First-principles data

Formula  System  Functional  Remark  log10 θ_mol,eq (fractional, non-reactive) at 250 °C
amorphous HfO2 with 6.7 OH per nm²  bis(cyclopentadienyl)cobalt adsorbed, 1.19 nm² cell, gas at 10 Pa  transition-state theory on r2SCAN+rVV10  not checked against measurements; one patch of a glass that a learned potential made  -3.8